First-principles data

At the OFR2 level, Rh$_2$CrCa in P4/mmm (under an applied pressure of 9 GPa) shows a magnetic moment of 0.55 μB/atom.

According to DFT (PBEsol), H$_4$NiNBr$_3$ in P6$_3$ has a magnetic moment of 0.22 μB/atom.

According to HSEsol, Al$_3$Ag$_3$Co$_2$ in P4/mmm (under an applied pressure of 5 GPa) has a magnetic moment of 0.33 μB/atom.

According to DFT (PBEsol), Ni$_7$Re in Fm$\bar{3}$m has a magnetic moment of 0.26 μB/atom.

At the DFT (PBEsol) level, Fe$_2$RuCr in P4/mmm ([110] axis strained uniaxially by +1.6%) (remark: doubtful) shows a magnetic moment of 0.40 μB/atom.

At the HSE06 hybrid DFT level, Pd$_6$FeHf in P4/mmm (biaxially strained by -1.6% in the (001) plane) shows a magnetic moment of 0.56 μB/atom.

At the AM05 level, Ni$_6$FeZr in P4/mmm shows a magnetic moment of 0.56 μB/atom.

According to DFT-LDA, CuAu$_6$V in P4/mmm has a magnetic moment of 0.00 μB/atom.